At the r2SCAN+rVV10 level, Pr2H2I3Br (P3m1) shows an energy separation between the two highest valence bands of 0.16 eV.

According to r2SCAN+U, Ba2MnF6 (I4/mmm) has a maximum local spin magnetic moment μ_spin within a sphere of 4.17 Bohr magnetons.

At the DFT-r2SCAN level, Y3IrPd2In3 (P-62m) shows a bare plasma frequency ωpl of 3.82 eV, an RMS Fermi velocity of 4.15 ×10⁵ m/s, a ρ·λ of 15.5 ×10⁻¹⁶ Ω m², a minimum plasma frequency of 3.58 eV, an ωp,max of 4.26 eV and a best-axis ρλ of 11.7 ×10⁻¹⁶ Ω m².

According to r2SCAN+rVV10, Sr2MgRh (R3m) has an average Bader volume of Sr of 35.1 Å^3, an average Bader volume of Mg of 13.6 Å^3 and an average Bader volume of Rh of 54.0 Å^3.

At the DFT-r2SCAN level, W2Rh5Ir (Amm2) shows a modulus of elasticity in shear of 157 GPa, an E-modulus of 405 GPa, a Poisson's ratio ν of 0.29, a calculated density of 15.8 g cm⁻³, a bulk modulus (K) of 324 GPa and an elastic anisotropy (universal index) of 0.06.

According to r2SCAN+rVV10, YSCl (Pmmn) has an E_above_hull of 13 meV per atom, a cohesive energy (E_coh) of 5.46 eV atom⁻¹ and a calculated density of 3.27 g cm⁻³.

At the DFT-r2SCAN level, BaPtTaO6 (P312) shows a Ta quadrupolar coupling magnitude of 1217 MHz, a highest-frequency Ta NQR line of 261 MHz, a zz component of the O electric-field-gradient tensor in its principal axis system of 11.1 ×10²¹ V/m², an asymmetry parameter η of the O EFG tensor of 0.17, an O quadrupolar coupling magnitude of 6.88 MHz and a highest-frequency O NQR line of 2.05 MHz.

At the DFT-r2SCAN level, Cr2MnFe (F-43m) shows an average volume per atom of 12.6 Å3/atom.

At the r2SCAN+rVV10 level, GaSbO3 (R-3) shows an energy separation between the two highest valence bands of 1.00 eV.

According to DFT-r2SCAN, BaPt2Sb2 (C2/m) has an optical reflectivity R at 450 nm of 38 %, an optical reflectivity R at 550 nm of 44 %, an optical reflectivity R at 633 nm of 49 % and an optical reflectivity R at 650 nm of 50 %.

At the DFT-r2SCAN level, Mg6Au5 (Immm) shows a shortest Mg–Au distance of 2.77 Å.

According to r2SCAN+U, rubidium iron molybdate (P-3m1) has a zz component of the Rb electric-field-gradient tensor in its principal axis system of -4.64 ×10²¹ V/m², an asymmetry parameter η of the Rb EFG tensor of 0.00, a Rb quadrupolar coupling magnitude of 15.0 MHz, a highest-frequency Rb NQR line of 7.49 MHz, a zz component of the Fe electric-field-gradient tensor in its principal axis system of -0.60 ×10²¹ V/m² and an asymmetry parameter η of the Fe EFG tensor of 0.02.